compound, symmetry, case, functional, remark, result
Er2B2O5Cl2, Pbam, -, r2SCAN, -, Er-projected ⟨ωph⟩ 133 cm⁻¹; B-projected ⟨ωph⟩ 905 cm⁻¹; O-projected ⟨ωph⟩ 511 cm⁻¹; Cl-projected ⟨ωph⟩ 138 cm⁻¹
AgAuGa2Te4, I-4, holes, r2SCAN + SOC, "The undoped crystal's own electrons and holes change the coefficient by 10 μV/K or more up to 10¹⁸ per cm³ at 300 K, up to 10¹⁹ at 600 K and up to 10¹⁹ at 900 K, and the second set's often at heavier doping and lower temperature too. Those values, of which some even have their sign reversed, hang on the gap, and on giving electrons and holes the same relaxation time. r2SCAN usually makes a gap too narrow. HSE06 gives these bands a gap of 0.58 eV", Seebeck coefficient at 900 K and a carrier concentration of 1e+18 cm⁻³ -69 μV/K; Seebeck coefficient at 900 K and a carrier concentration of 1e+19 cm⁻³ 162 μV/K; Seebeck coefficient at 900 K and a carrier concentration of 1e+20 cm⁻³ 209 μV/K; Seebeck coefficient at 900 K and a carrier concentration of 1e+21 cm⁻³ 92 μV/K